formula, space group, case, method, mean density of states in a window of roughly ±0.2 eV centred on E_F [states/eV per atom]
orthorhombic Rh2NiCuAl4, "Amm2, orthorhombic", at p = 10 GPa, r2SCAN-L, 0.369